Simulation summary

crystal & space group & method & m$_e$* [m_e] \\
\hline
TlSbTe2 & R-3m & r2SCAN+rVV10 & 0.13 \\
strontium scandium indium sulfide (Sr$_2$ScInS$_5$) & Cmc2$_1$, No. 36 & r2SCAN & 0.65 \\
PrFe(CN)$_6$·4H$_2$O & Cmcm, No. 63 & r2SCAN+rVV10 & 6.80 \\
CaNiMnO(PO$_4$)$_2$ & Pnma, No. 62 & r2SCAN+U & 0.95 \\
rubidium lanthanum yttrium sulfide (Rb$_3$LaY$_2$S$_6$) & C2/m, No. 12 & r2SCAN+rVV10 & 0.61 \\
rubidium calcium scandium fluoride (RbCaScF$_6$) & Imma, No. 74 & r2SCAN & 0.66 \\
K2NbOF5 & I4 & r2SCAN & 41.00 \\
LiSr$_2$B$_5$O$_{10}$ & P2$_1$/m, No. 11 & r2SCAN & 0.65 \\
TlAc(BO3)2 & C2/c & r2SCAN & 0.47 \\
Cs$_2$SbI$_5$ & I4mm, No. 107 & r2SCAN+rVV10 & 0.64 \\
lithium copper bromide (LiCu$_5$Br$_{12}$) & C2/m, No. 12 & r2SCAN+rVV10 & 5.40 \\
strontium hexaaluminate (SrAl$_{12}$O$_{19}$) & - & r2SCAN & 0.46 \\